Calculated properties

compound, symmetry, system, functional, remark, result
cubic Sc2O3, Ia-3, "Fe migration by the vacancy mechanism, path: the lowest for long-range travel, on Sc's site, paired with a vacancy of Sc, charge -3", DFT-r2SCAN, a rival form or path lies close; the supercell may bias an open shell's anisotropy; not checked against measurements, "Em(ΔV/V0 = -1.5%, hydrostatic strain) 2.327 eV; Em(ΔV/V0 = +1.5%, hydrostatic strain) 2.382 eV; lowest migration barrier over all orientations under -2% biaxial strain in the (001) plane 2.092 eV; lowest migration barrier over all orientations under +2% biaxial strain in the (001) plane 2.235 eV; lowest migration barrier over all orientations with uniaxial stress along [110] giving -1% strain 2.304 eV; lowest migration barrier over all orientations with uniaxial stress along [110] giving +1% strain 2.337 eV"
NO* → N* + O* on Al-terminated D0₂₃-ZrAl₃(110), -, -, harmonic transition-state theory on optB88-vdW//rev-vdW-DF2, the same calculation in rev-vdW-DF2 missed its lab check on barriers, "log10 of the forward rate constant in s⁻¹ at 200 °C 12.2; log10 of the forward rate constant in s⁻¹ at 300 °C 12.4; log10 of the forward rate constant in s⁻¹ at 400 °C 12.6; log10(k_rev/s⁻¹) at 300 °C, per site at unit coverages -19.3"
amorphous oxide of In and Ga in the atomic ratio 1:2, -, "O atom (bonded to 2 In and 1 Ga; 3.54 Å from the defect) at interstitial H (charge +1; as a hydroxyl; nearest metals Ga at 2.3 Å, Ga at 2.7 Å, In at 2.7 Å, Ga at 2.8 Å and Ga at 2.9 Å)", LAK on r2SCAN geometries, such values missed their lab check; a learned potential made the glass; includes a lasting rearrangement of the glass, nuclear quadrupole coupling constant C_Q of ¹⁷O 5.22 MHz
"trisilylamine adsorbed on GaN(0001), with OH on three in four of the top Ga atoms and H2O on the rest", -, molecularly adsorbed at 0.95 per nm², r2SCAN+rVV10, "not checked against measurements; the slab has an unscreened polarization field; the surface is metastable, as it has a lower form", adsorbate binding energy Eb (more negative = stronger binding) -0.49 eV
SF₆ adsorbate on a hydroxylated In₂O₃(111) surface (bixbyite structure) with a bridging OH coverage of 3.4 per nm², -, molecularly adsorbed at 0.56 per nm², r2SCAN+rVV10, -, closest-contact distance between adsorbate F and surface In atoms not bonded to each other 2.94 angstrom; largest S-F bond length change upon adsorption 0.006 angstrom
α-cristobalite SiO2(101) with 4.9 single silanols per nm², -, "etch step (*O)SiF(CH3)2 + H2O(g) → *OH + SiF(CH3)2(OH)(g) (H2O breaking the last Si-O back bond), 1.63 nm² cell", RPBE//r2SCAN+rVV10, not checked against measurements, adsorption energy of the pre-reaction complex (negative if exothermic) -0.20 eV; overall reaction energy (isolated reactants to isolated products) 0.15 eV; relative energy of the adsorbed product state (separated reactants = 0) -0.15 eV; desorption energy of the gas-phase product 0.30 eV
m-HfO₂, -, "W_Hf–Hᵢ pair, total magnetization (μB): 0 for q = +3, 1 for q = +2", DFT-r2SCAN, the pair isn't bound at some charges; such energies were too low in their lab check, "photon energy of vertical emission on electron capture at charge +3, if radiative 1.69 eV; vertical photoionization energy for electron emission from charge state +2 3.38 eV"
non-crystalline In–Ga–Zn oxide with [In]:[Ga]:[Zn] = 2:3:1, -, "O atom (neighbours Zn at 1.98 Å (which has 4 O), Ga at 2.04 Å (5 O), In at 2.12 Å (5 O), In at 2.25 Å (6 O); 5.03 Å from the defect) at an O vacancy holding one H (charge 0; as H on metal; the missing O was bonded to 1 In and 2 Ga; nearest metals Ga at 1.7 Å, In at 2.2 Å, Ga at 2.4 Å, Ga at 3.4 Å and Ga at 3.8 Å)", DFT-r2SCAN, not checked against measurements; a learned potential made the glass; this form is never the stable one in HSE06, ¹⁷O isotropic hyperfine coupling constant -73.0 MHz; ¹⁷O hyperfine tensor eigenvalue closest to zero -59.0 MHz; principal value of A(¹⁷O) with the second-largest magnitude -59.0 MHz; ¹⁷O hyperfine principal value (largest in magnitude) -101 MHz
wurtzite AlN, -, "Be_Al–Si_Al pair, charge +1, spin 1/2, about Cs symmetry, nucleus: Be with 3 N at 1.70 to 1.78 Å, part of the defect, 2.59 Å from the atom with the most spin", PBEsol on HSE06 geometries, -, isotropic hyperfine coupling constant for ⁹Be -0.36 MHz; ⁹Be dipolar HFC constant A_dip (A∥ = A_iso + 2A_dip) -0.45 MHz; beryllium-9 nuclear quadrupole coupling constant (NQCC) 1.89 MHz; Voronoi atomic spin population ρ 0.011 electrons
intermediate in the aqueous oxidation of the Si-H bond of SiF3-H by H2SO5, -, "3 further explicit waters, etchant at 1 mol/L, its parts already together, multistep oxidation; at this point: adduct", ωB97M-V/SMD//B3LYP-D4, -, WBI of the Si–H bond to the leaving group 0.83; IAO-derived charge of the silicon center 1.78 e; IAO atomic charge on the departing H atom -0.23 e; Si-O WBO (newly formed bond) 0.41
baddeleyite (ZrO₂), -, "C_O–Y_Zr pair, charge +2, spin 1/2, on the O site with 3 Zr at a mean 2.09 Å, about C1 symmetry, nucleus: Zr with 6 O at 2.07 to 2.24 Å and 1 C at 2.31 Å, 2.31 Å from the atom with the most spin", DFT-HSE06, -, Nf↑ − Nf↓ in the atom's PAW sphere 0.002 electrons
beta-Si₃N₄, -, "Tc_Si defect, charge -2, spin 1/2, about C1 symmetry, nucleus: Tc with 5 N at 1.96 to 2.45 Å, part of the defect and with the most spin", r2SCAN on HSE06 geometries, not checked against measurements, e²qQ/h of ⁹⁹Tc 47.9 MHz